{"formula": "NaYZr2O6", "sg": "#38", "case": "relaxed from the Cm phase", "xc": "MACE-MPA-0 (machine-learned potential)", "formation energy [eV/atom]": -3.19}